Calculated properties

Compound	System	Theory	Remark	Hf 4f binding energy relative to gas-phase HfF4 (solid referenced to the Fermi level, gas to the vacuum level) [eV]
amorphous HfO2 capacitor with TiN(001) electrodes	Hf atom (bonded to 5 O at 2.01 to 2.43 Å and 2 N at 2.12 to 2.50 Å; bonded to the added N; 2.6 Å into the amorphous HfO2 from the electrode's outer plane) at interstitial N (2.2 Å into the amorphous HfO2 from the electrode's outer plane) in a stack	LAK ΔSCF on r2SCAN geometries	atoms' shifts narrowly missed their lab check; one small model of the interface; the stack has a lower, rebuilt form; includes a wider rearrangement of the stack; the oxide's binding energies are probably too high	-8.56
Ti3AlC(001)/m-HfO2(001)/Ti3AlC(001) stack	Hf atom (bonded to 1 H at 2.01 Å and 5 O at 2.04 to 2.37 Å; bonded to the added H; 2.9 Å into the monoclinic HfO2(001) from the electrode's outer plane) at H on O's site (1.6 Å into the monoclinic HfO2(001) from the electrode's outer plane) in a stack	LAK ΔSCF on r2SCAN geometries	atoms' shifts narrowly missed their lab check; one small model of the interface; the stack's own moments are left out; a final state screened by an electron from the metal, up to 1 eV under the poorly screened one; the oxide's binding energies are probably too high	-8.86
metal–insulator–metal stack of o-Hf0.5Zr0.5O2 and two W(001) contacts, enriched in oxygen by 6.0 atoms per nm²	Hf atom (bonded to 6 O at 2.01 to 2.20 Å and 1 H at 2.30 Å; bonded to the added H; 3.0 Å into the orthorhombic Hf0.5Zr0.5O2 from the electrode's outer plane that the polarization points away from) at interstitial H (0.9 Å outside the electrode's outer plane that the polarization points away from) in a stack	PBEsol ΔSCF on r2SCAN geometries	atoms' shifts narrowly missed their lab check; one small model of the interface; the stack has a lower, rebuilt form; the oxide's binding energies are probably too high	-8.57
monoclinic HfO2(010) between Pt(111) electrodes	Hf atom (bonded to 6 O at 1.98 to 2.69 Å and 1 F at 2.13 Å; bonded to the added F; 3.0 Å into the monoclinic HfO2(010) from the electrode's outer plane) at interstitial F (1.9 Å into the monoclinic HfO2(010) from the electrode's outer plane) in a stack	r2SCAN ΔSCF	atoms' shifts narrowly missed their lab check; one small model of the interface; the oxide's binding energies are probably too high	-9.05